Calculated properties

- N on O's site near the interface of amorphous SiO2 on amorphous InGaZnO4, 3.0 Å into the amorphous InGaZnO4 from interface 1, at a site bonded to 1 Ga + 1 In + 2 Zn: HSE (remark: one site in one model; one charge is only metastable; the glass itself may hold the carrier; includes a wider rearrangement of the stack; not converged with the cell's size; an unsure charge correction; its depth differs with its charge; this method missed its lab check; includes rebonding) unrelaxed trap level (+3 → +4, initial-state geometry) above the valence band top of amorphous InGaZnO4 0.42 eV, E_rel (q: +3 → +4, after the vertical transition) 2.21 eV, mass-weighted displacement ΔQ between charge states +4 and +3 27.9 amu^½ Å
- interstitial O near the interface of amorphous HfO2 on amorphous InGaZnO4, 1.1 Å into the amorphous InGaZnO4 from interface 1, bonded to 1 Hf + 1 O + 1 Zn at charge +2, bonded to 2 In + 1 Zn at charge -2: HSE (remark: one site in one model; the glass itself may hold the carrier; includes a wider rearrangement of the stack; the defect moves or rebonds away from this site; not converged with the cell's size; this method missed its lab check; includes rebonding) unrelaxed trap level (-1 → -2, initial-state geometry) above the valence band top of amorphous InGaZnO4 3.10 eV, E_rel (q: -1 → -2, after the vertical transition) 1.33 eV, unrelaxed trap level (-2 → -1, initial-state geometry) above the valence band top of amorphous InGaZnO4 0.49 eV, E_rel (q: -2 → -1, after the vertical transition) 1.28 eV, mass-weighted displacement ΔQ between charge states -1 and -2 10.2 amu^½ Å